DFT results

| crystal | space group | method | result |
|---|---|---|---|
| cubic CuTi4Se8 | F-43m | Meep, on r2SCAN+rVV10 | wire-grid extinction ratio at 365 nm 21.1 dB; wire-grid transmittance at 365 nm 69 % |
| orthorhombic HCl | Cmc2_1 | rev-vdW-DF2 | lattice energy 27.8 kJ/mol |
| cubic antiperovskite Ca3PN | - | strained cells' stresses (r2SCAN+rVV10) | longitudinal modulus, as AMSET was given it 149 GPa |
| monoclinic Cu2HgSnTe2Se2 | C2 | r2SCAN+rVV10 | energy of formation -0.2 eV/atom |
| monoclinic AgMgGaTe3 | Cm | r2SCAN meta-GGA | lattice thermal conductivity in its best direction at 300 K by the Boltzmann equation in r2SCAN 2.74 W/(m K) |
| CuPt-ordered GaAlAs2 | R3m | G0W0 with spin-orbit coupling | calculated band gap 1.8 eV |
| orthorhombic TlSn2Se3(0 1 1) surface | Immm | r2SCAN+rVV10 | work function 4.1 eV |
| fluorite-type NiSi2 | - | r2SCAN, Reuss's bound at 300 K | Reuss bulk modulus at 300 K by r2SCAN 154.7 GPa |